Q: What does HSE06 give for ordered Mg$_{0.6}$Zn$_{0.3}$Cd$_{0.1}$O [Pm] (remark: doubtful: it includes the strain energy of another functional's geometry)?
A: The alloy formation enthalpy from the R$\bar{3}$m parent compounds Mg$_{3}$Zn$_{2}$O$_{5}$ and Mg$_{3}$Cd$_{2}$O$_{5}$ is 14.57 meV atom⁻¹.